Simulation summary

Crystal  Symmetry  System  observed  Theory  Remark  Result
Ba-Ni-Zn-Ga compound Ba2Ni4Zn3Ga  P-4m2, no. 115  -  -  SevenNet-0 (machine-learned potential)  -  average volume per atom 19 Å³ per atom
Te2O2SeS  Pm, no. 6  biaxially strained by +2% in the (001) plane  -  HSE06+D3  -  computed lowest direct bandgap 2.258 eV; median optical transition energy 5.117 eV
BeNaAgSiSe4  I-4, no. 82  I-4 configuration, 33% heteroatomic pairs  -  hybrid DFT (HSE06)  -  D_calc 4.310 g/cm3; average nearest-neighbor distance 2.348 Å; unit-cell parameter a 6.303 Å; unit cell dimension c 28.15 Å
MnN2Se2  P-3m1, no. 164  biaxially strained by -3% in the (0001) plane  -  rev-vdW-DF2  -  electronic DOS in a window of about ±0.2 eV centered on the Fermi energy 0.278 states/eV per atom; DOS spin polarization near E_F -47.17 %; largest atomic spin magnetic moment 2.588 μ_B; ΔE vs. the undeformed cell 9.255 meV/atom; ⟨σ_∥⟩ (tension positive) -2.246 GPa
Ge5STe4  R-3m  -  -  DFT (r2SCAN)  -  median optical transition energy 1.335 eV
Mn-Fe-Pd-Pt compound MnFe2PdPt2  P4mm, no. 99  -  -  hybrid DFT (HSE06)  not the ground state; doubtful: the cell isn't fully relaxed  formation enthalpy -0.5 eV per atom
aluminum telluride (Al2Te3)  I4_1md, no. 109  -  Al2Te3 (phase not stated): band gap 2.5 eV  hybrid DFT (HSE06)  -  computed electronic band gap 2.3 eV
yttrium titanium germanide YTiGe  P4/nmm, no. 129  -  -  hybrid DFT (HSE06)  -  computed electronic band gap 0.0 eV
PtNi4Al5  P4/m  -1% biaxial strain in the (001) plane  -  DFT (PBEsol)  -  electronic DOS in a window of about ±0.2 eV centered on the Fermi energy 0.407 states/eV per atom; ΔE vs. the undeformed cell 1.177 meV/atom; ⟨σ_∥⟩ (tension positive) -1.162 GPa
MnNi7  I4/mmm  -  -  DFT (PBEsol)  -  D_calc 9.116 g/cm3; average nearest-neighbor distance 2.441 Å; unit-cell parameter a 3.480 Å; unit cell dimension c 14.02 Å; mean bond length between the Ni site and its 8 nearest neighbours 2.456 Å
Ti3NbC2N2  R3m, no. 160  -  -  DFT (PBEsol)  -  average volume per atom 10 Å³ per atom
KHCl2  R-3m  -  -  rev-vdW-DF2  -  conduction-band effective mass 0.50 m_e
Zn4CdS4Te  I4/m, no. 87  -  -  DFT (r2SCAN)  -  D_calc 5.595 g/cm3; average nearest-neighbor distance 2.482 Å; unit-cell parameter a 8.267 Å; unit cell dimension c 5.469 Å; mean bond length between the Zn site and its 6 nearest neighbours 2.637 Å
YGeNO2  I2_12_12_1, no. 24  -  -  DSH  -  computed electronic band gap 2.7 eV
barium chromium oxide BaCr2O5  Pmmn, no. 59  -  -  CHGNet 0.3.0 (machine-learned potential)  -  lowest Γ-point phonon frequency excluding acoustic modes (imaginary reported as negative) 44.03 cm^-1
krypton (Kr)  P6_3/mmc, no. 194  -  Kr (solid, Fm-3m): refractive index 1.346 (at 546.1 nm, solid at the triple point)  GW (G₀W₀@HSE06)  -  absorption edge at α = 10 μm⁻¹ 12.10 eV; spectral reflectance at 589 nm 2.376 %; real part of the complex refractive index at 589 nm 1.365; extinction coefficient k at 589 nm 0.000; real part of the complex refractive index at 193 nm 1.410; extinction coefficient k at 193 nm 0.000
Li2InICl2  I-42m, no. 121  -  -  DFT (PBEsol)  -  average volume per atom 26 Å³ per atom
tantalum tungsten silicide Ta6WSi  Pm-3, no. 200  -  -  SevenNet-0 (machine-learned potential)  -  Voigt–Reuss–Hill shear modulus 57.36 GPa; Young's modulus (Voigt–Reuss–Hill average) 157.9 GPa; single-crystal elastic constant C11 318.8 GPa; single-crystal elastic constant C12 160.0 GPa; single-crystal elastic constant C44 46.05 GPa; Poisson's ratio from the Hill-averaged bulk and shear moduli 0.376
La2C2N4ClF  Pm, no. 6  -  -  M06  -  computed electronic band gap 5.3 eV
lithium molybdenum oxide Li6MoO6  R-3, no. 148  -  -  DFT (LDA)  -  conduction-band effective mass 1.76 m_e
SnCl2F  I4/mmm  at 6 GPa  -  DFT (r2SCAN)  -  average volume per atom 26 Å³ per atom
yttrium carbide Y5C  R-3m, no. 166  +1.2% strain applied along the [1-100] axis  -  DFT (r2SCAN)  -  electronic DOS in a window of about ±0.2 eV centered on the Fermi energy 1.149 states/eV per atom; ΔE vs. the undeformed cell 1.046 meV/atom; uniaxial stress (tension positive) 0.969 GPa
Sn4Se5S  C2/m, no. 12  -  -  DFT (r2SCAN)  -  electronic DOS in a window of about ±0.2 eV centered on the Fermi energy 0.299 states/eV per atom
C6H4Br2O2Se  Pc, no. 7  at 2 gigapascals  -  HSE06+D3(BJ)  -  conduction-band effective mass 1.04 m_e
Al-Co-Ni compound Al2Co7Ni  P3m1, no. 156  at 20 gigapascals  -  DFT (PBEsol)  -  average volume per atom 10 Å³ per atom
WTiS2Se2  P-6m2, no. 187  -  -  LDA (VWN)  doubtful: the average over energy may be far from the value at the Fermi level itself, and can even change the other way  electronic DOS in a window of about ±0.2 eV centered on the Fermi energy 0.396 states/eV per atom
titanium vanadium oxide TiVO4  Pmc2_1, no. 26  biaxially strained by +0.75% in the (001) plane  -  DFT (PBEsol)  -  magnetization M 0.2 Bohr magnetons per atom
SnSiTe3  P-31m, no. 162  -  -  rev-vdW-DF2  -  electronic DOS in a window of about ±0.2 eV centered on the Fermi energy 0.417 states/eV per atom
Ta-Fe compound TaFe2  Fd-3m, no. 227  -  -  DFT (PBEsol)  -  single-crystal elastic constant C44 129.7 GPa; largest atomic spin magnetic moment 1.321 μ_B; Poisson's ratio from the Hill-averaged bulk and shear moduli 0.261; longitudinal wave velocity of the polycrystalline aggregate 5.211 km s⁻¹; transverse sound velocity v_t of the polycrystalline aggregate 2.962 km s⁻¹; Θ_D (elastic) 421.7 K
Ga5N2P2Sb  R3m, no. 160  -  -  SevenNet-0 (machine-learned potential)  -  Voigt–Reuss–Hill shear modulus 15.53 GPa; Young's modulus (Voigt–Reuss–Hill average) 42.91 GPa; single-crystal elastic constant C11 83.07 GPa; single-crystal elastic constant C12 52.88 GPa; single-crystal elastic constant C13 45.85 GPa; single-crystal elastic constant C33 89.06 GPa
VSeTe  P-3m1, no. 164  -  -  r²SCAN+D3(BJ)  -  average volume per atom 23 Å³ per atom
Zr-Co-Al compound ZrCo2Al  Fm-3m, no. 225  -  saturation moment per atom 0.152 μB (at 4.2 or 5 K)  DFT (LDA)  -  magnetization M 0.0 Bohr magnetons per atom